Calculated properties

crystal  symmetry  case  functional  remark  result  measured
Nb4O5  No. 137  (100)-plane biaxial strain: +1.2%  PBEsol  -  reflectance at 589 nm 45.05 %; refractive index at 589 nm 4.316; extinction coefficient at 589 nm 1.777; refractive index at 193 nm 1.989; extinction coefficient at 193 nm 1.272  -
Co4Cu3Al  No. 8  -  PBEsol  -  reflectance at 589 nm 65.89 %; refractive index at 589 nm 2.511; extinction coefficient at 589 nm 4.138; refractive index at 193 nm 1.277; extinction coefficient at 193 nm 2.068  -
AuGeSb  F-43m  +3% uniaxial strain along [110]  r2SCAN-L  -  reflectance at 589 nm 69.00 %; refractive index at 589 nm 2.711; extinction coefficient at 589 nm 4.605; refractive index at 193 nm 0.736; extinction coefficient at 193 nm 2.205  -
HI  Fm-3m  at 1.5 GPa  r2SCAN+rVV10  -  reflectance at 589 nm 66.94 %; refractive index at 589 nm 4.532; extinction coefficient at 589 nm 4.923; refractive index at 193 nm 2.067; extinction coefficient at 193 nm 0.072  -
Al5NAs2Sb2  No. 8  0.5 GPa  MS-B86bl  -  reflectance at 589 nm 29.78 %; refractive index at 589 nm 3.373; extinction coefficient at 589 nm 0.301; refractive index at 193 nm 1.249; extinction coefficient at 193 nm 2.471  -
CrTi3C2N2  No. 187  -  r²SCAN  -  reflectance at 589 nm 42.14 %; refractive index at 589 nm 3.396; extinction coefficient at 589 nm 2.037; refractive index at 193 nm 2.077; extinction coefficient at 193 nm 2.023  -
CdSc2HfO6  P-6m2  -  mBEEF  -  reflectance at 589 nm 11.00 %; refractive index at 589 nm 1.992; extinction coefficient at 589 nm 0.024; refractive index at 193 nm 2.317; extinction coefficient at 193 nm 1.139  -
V2FeC2  No. 36  -  r²SCAN  -  reflectance at 589 nm 55.18 %; refractive index at 589 nm 3.291; extinction coefficient at 589 nm 3.310; refractive index at 193 nm 1.988; extinction coefficient at 193 nm 2.438  -
MoIr  No. 51  -  r²SCAN  -  reflectance at 589 nm 62.51 %; refractive index at 193 nm 1.094  -
Co4Rh5Zn  No. 123  -  r²SCAN  -  reflectance at 589 nm 67.29 %; refractive index at 589 nm 2.718; extinction coefficient at 589 nm 4.406; refractive index at 193 nm 1.138; extinction coefficient at 193 nm 1.773  -
Hf3IrHg2Al3  No. 189  12 GPa  r²SCAN  -  reflectance at 589 nm 48.70 %; refractive index at 589 nm 3.830; extinction coefficient at 589 nm 2.556; refractive index at 193 nm 1.833; extinction coefficient at 193 nm 2.218  -
CdTe  No. 194  4 GPa  r²SCAN  -  reflectance at 589 nm 29.49 %; refractive index at 589 nm 3.317; extinction coefficient at 589 nm 0.425; refractive index at 193 nm 1.488; extinction coefficient at 193 nm 1.864  CdTe (F-43m) at ambient pressure: refractive index = 2.7 (at 3000 nm)
RuAlCo  No. 25  -  PBEsol  not the ground state  reflectance at 589 nm 64.24 %; refractive index at 589 nm 3.490; extinction coefficient at 589 nm 4.345; refractive index at 193 nm 1.492; extinction coefficient at 193 nm 2.043  -
MoAsF6  R-3  -  HSE06  -  reflectance at 589 nm 7.452 %; refractive index at 589 nm 1.751; extinction coefficient at 589 nm 0.000; refractive index at 193 nm 2.241; extinction coefficient at 193 nm 0.809  -
Ru6Al4SiGe  No. 12  -1% strain applied along the [100] axis  PBEsol  -  reflectance at 589 nm 31.33 %; refractive index at 589 nm 2.705; extinction coefficient at 589 nm 1.425; refractive index at 193 nm 2.845; extinction coefficient at 193 nm 1.508  -
W5Mo7  No. 10  (001)-plane biaxial strain: +2%  PBEsol  -  reflectance at 589 nm 59.40 %; refractive index at 193 nm 0.885  -
Sn3Cl2Br4  No. 164  -  HSE06+BSE  -  reflectance at 589 nm 19.67 %; refractive index at 589 nm 2.594  -
RuB  No. 187  3 GPa  r²SCAN  -  reflectance at 589 nm 42.98 %; refractive index at 589 nm 3.367; extinction coefficient at 589 nm 2.133; refractive index at 193 nm 2.404; extinction coefficient at 193 nm 2.089  -
Nb7Si  No. 139  -  TASK  -  reflectance at 589 nm 65.99 %; refractive index at 589 nm 2.614; extinction coefficient at 589 nm 4.205; refractive index at 193 nm 1.347; extinction coefficient at 193 nm 2.988  -
CuInSnSe4  Imma  -  PBEsol  -  reflectance at 589 nm 34.33 %; refractive index at 589 nm 3.646; extinction coefficient at 589 nm 0.789; refractive index at 193 nm 1.531; extinction coefficient at 193 nm 2.080  -
SnPb3SSe3  No. 107  -  PBEsol  -  reflectance at 589 nm 57.45 %; refractive index at 589 nm 5.722; extinction coefficient at 589 nm 2.933; refractive index at 193 nm 1.120; extinction coefficient at 193 nm 1.442  -
BaAgPO4  No. 112  -  HSE06  -  reflectance at 589 nm 5.010 %; refractive index at 589 nm 1.577; extinction coefficient at 589 nm 0.000; refractive index at 193 nm 1.730; extinction coefficient at 193 nm 0.131  -
PbZnSbF  No. 129  -  PBEsol  -  reflectance at 589 nm 49.55 %; refractive index at 589 nm 4.964; extinction coefficient at 589 nm 1.947; refractive index at 193 nm 0.824; extinction coefficient at 193 nm 1.898  -
V3NbAl2N2  No. 156  -  r²SCAN  -  reflectance at 589 nm 45.66 %; refractive index at 589 nm 3.722; extinction coefficient at 589 nm 2.258; refractive index at 193 nm 1.714; extinction coefficient at 193 nm 2.490  -